{"formula": "NaBiTeSe", "sg": "F-43m", "xc": "derived from AMSET without the carriers' screening of phonons (r2SCAN's bands fitted to HSE06's, with spin-orbit coupling), and from the phonons' Boltzmann equation (r2SCAN+rVV10)", "peak figure of merit with holes at 900 K for the lattice scaled from 300 K": 1.01}
{"formula": "Ag2ZnGeS4", "sg": "P-42m", "case": "temperature: 300", "xc": "derived from AMSET without the carriers' screening of phonons (r2SCAN's bands fitted to HSE06's, with spin-orbit coupling), and from the phonons' Boltzmann equation (r2SCAN)", "peak figure of merit with holes at 900 K for the lattice scaled from 300 K": 1.50}
{"formula": "Zr7I6Br8", "sg": "R3", "case": "temperature: 300", "xc": "derived from AMSET without the carriers' screening of phonons (r2SCAN's bands fitted to HSE06's, with spin-orbit coupling), and from the phonons' Boltzmann equation (r2SCAN+rVV10)", "peak figure of merit with holes at 900 K for the lattice scaled from 300 K": 0.96}
{"formula": "Cu2MgGeTe4", "sg": "I-42m", "case": "temperature: 300", "xc": "derived from AMSET without the carriers' screening of phonons (r2SCAN's bands fitted to HSE06's, with spin-orbit coupling), and from the phonons' Boltzmann equation (r2SCAN)", "peak figure of merit with holes at 900 K for the lattice scaled from 300 K": 1.32}
{"formula": "Pt3SeS2", "sg": "P42/mmc", "case": "temperature: 300", "xc": "derived from AMSET without the carriers' screening of phonons (r2SCAN's bands fitted to HSE06's, with spin-orbit coupling), and from the phonons' Boltzmann equation (r2SCAN)", "peak figure of merit with holes at 900 K for the lattice scaled from 300 K": 0.42}
{"formula": "ZrIBr", "sg": "Cm", "case": "temperature: 300", "xc": "derived from AMSET without the carriers' screening of phonons (r2SCAN's bands fitted to HSE06's, with spin-orbit coupling), and from the phonons' Boltzmann equation (r2SCAN+rVV10)", "peak figure of merit with holes at 900 K for the lattice scaled from 300 K": 1.28}
{"formula": "Ag2BeGeTe4", "sg": "I-4", "case": "temperature: 300", "xc": "derived from AMSET without the carriers' screening of phonons (r2SCAN's bands fitted to HSE06's, with spin-orbit coupling), and from the phonons' Boltzmann equation (r2SCAN)", "peak figure of merit with holes at 900 K for the lattice scaled from 300 K": 2.05}
{"formula": "Ba4In2Te2Se5", "sg": "P4/mbm", "xc": "derived from AMSET without the carriers' screening of phonons (r2SCAN's bands fitted to HSE06's, with spin-orbit coupling), and from the phonons' Boltzmann equation (r2SCAN+rVV10)", "peak figure of merit with holes at 900 K for the lattice scaled from 300 K": 0.5}
{"formula": "Be3As2 (beryllium arsenide)", "sg": "P4_2/nmc", "case": "temperature: 900, bands: hse06, carriers: holes, doping: 19", "xc": "derived from AMSET without the carriers' screening of phonons (r2SCAN's bands fitted to HSE06's, with spin-orbit coupling), and from the phonons' Boltzmann equation (r2SCAN)", "peak figure of merit with holes at 900 K for the lattice scaled from 300 K": 0.51}
{"formula": "sodium magnesium arsenide (NaMgAs)", "sg": "P4/nmm", "case": "temperature: 300", "xc": "derived from AMSET without the carriers' screening of phonons (r2SCAN's bands fitted to HSE06's, with spin-orbit coupling), and from the phonons' Boltzmann equation (r2SCAN+rVV10)", "peak figure of merit with holes at 900 K for the lattice scaled from 300 K": 0.81}
{"formula": "Ag2ZnGeTe4", "sg": "Pc", "case": "temperature: 900, bands: hse06, carriers: holes, doping: 19", "xc": "derived from AMSET without the carriers' screening of phonons (r2SCAN's bands fitted to HSE06's, with spin-orbit coupling), and from the phonons' Boltzmann equation (r2SCAN+rVV10)", "peak figure of merit with holes at 900 K for the lattice scaled from 300 K": 2.47}
{"formula": "Mg3Bi2 (magnesium bismuthide)", "sg": "I-42d", "case": "temperature: 300", "xc": "derived from AMSET without the carriers' screening of phonons (r2SCAN's bands fitted to HSE06's, with spin-orbit coupling), and from the phonons' Boltzmann equation (r2SCAN)", "peak figure of merit with holes at 900 K for the lattice scaled from 300 K": 1.30}
{"formula": "ZnAlSbTe", "sg": "R3m", "xc": "derived from AMSET without the carriers' screening of phonons (r2SCAN's bands fitted to HSE06's, with spin-orbit coupling), and from the phonons' Boltzmann equation (r2SCAN+rVV10)", "peak figure of merit with holes at 900 K for the lattice scaled from 300 K": 0.37}
{"formula": "Ag4MgCdGe2Te8", "sg": "P-4", "case": "temperature: 300", "xc": "derived from AMSET without the carriers' screening of phonons (r2SCAN's bands fitted to HSE06's, with spin-orbit coupling), and from the phonons' Boltzmann equation (r2SCAN)", "peak figure of merit with holes at 900 K for the lattice scaled from 300 K": 2.78}
{"formula": "Mg3Sb2", "sg": "P-3m1", "case": "temperature: 300", "xc": "derived from AMSET without the carriers' screening of phonons (r2SCAN's bands fitted to HSE06's, with spin-orbit coupling), and from the phonons' Boltzmann equation (r2SCAN)", "peak figure of merit with holes at 900 K for the lattice scaled from 300 K": 0.7}
{"formula": "CsAu3S2", "sg": "P-3m1", "case": "temperature: 900, bands: hse06, carriers: holes, doping: 19", "xc": "derived from AMSET without the carriers' screening of phonons (r2SCAN's bands fitted to HSE06's, with spin-orbit coupling), and from the phonons' Boltzmann equation (r2SCAN)", "peak figure of merit with holes at 900 K for the lattice scaled from 300 K": 1.38}